DFT results

| compound | space group | system | functional | remark | calculated max. energy gap near E_F [eV] |
|---|---|---|---|---|---|
| tetragonal TiZrHf2O8 | P-42m, #111 | neutral Hf vacancy defect, 24-atom cell | DFT-PBE | doubtful | 2.916 |